Calculated properties

With PBEsol, we obtain for Cd substituting for Nb in GdNbO4 in C2/c (1 in 4) a net spin magnetic moment per cell of 25 Bohr magnetons and a highest spin moment of any atom of 6.821 Bohr magnetons.
Calculations on an Al dopant on a Mn site (AlMn) in ilmenite-type MnNaCl3 (1 out of 6) with PBEsol yield a net spin magnetic moment per cell of 24 Bohr magnetons and a highest spin moment of any atom of 4.362 Bohr magnetons.
With r2SCAN+D3(BJ), we obtain for a Sc dopant on a Cu site (ScCu) in CuSiO3 in Pmma (12.5% Sc substitution) (remark: not the ground state) a net spin magnetic moment per cell of 6 Bohr magnetons and a highest spin moment of any atom of 0.706 Bohr magnetons.
Calculations on an Al dopant on a Pt site (AlPt) in PtBa in P6_3/mmc (6.25% Al substitution) with PBEsol (remark: doubtful) yield a net spin magnetic moment per cell of 0.472 Bohr magnetons and a highest spin moment of any atom of 0.006 Bohr magnetons.
With LDA, we obtain for a Bi dopant on a Se site (BiSe) (site 2 of 4) in SiSe2 in P2_1/c (1 out of 16) a net spin magnetic moment per cell of 0.999 Bohr magnetons and a highest spin moment of any atom of 0.772 Bohr magnetons.
Calculations on a Zr dopant on an In site (ZrIn) (site 2 of 2) in In2Zn3Se6 in R3 (1 out of 6) with LDA (remark: doubtful) yield a net spin magnetic moment per cell of 0.244 Bohr magnetons and a highest spin moment of any atom of 0.111 Bohr magnetons.
With r2SCAN, we obtain for a Sn dopant on a Sb site (SnSb) in SrBaSbI in R3m (1 out of 7) a net spin magnetic moment per cell of 0.994 Bohr magnetons and a highest spin moment of any atom of 0.279 Bohr magnetons.
Calculations on an Au dopant on a Zn site (AuZn) (site 2 of 2) in Ta2Zn3O8 in C2/c (1 out of 6) with r2SCAN+D3(BJ)-ATM yield a net spin magnetic moment per cell of 1 Bohr magnetons and a highest spin moment of any atom of 0.459 Bohr magnetons.